Simulation summary

Compound; Functional; Remark; Diffusion barrier of the Ge_CuV_Cu pair along [1-10] [eV]; Diffusion barrier of the Ge_CuV_Cu pair along [33-2] [eV]
Ge diffusing along the Σ11 (113)[1-10] STGB of fcc Cu; RPBE; the same calculation in r2SCAN missed its lab check; 0.37; 0.76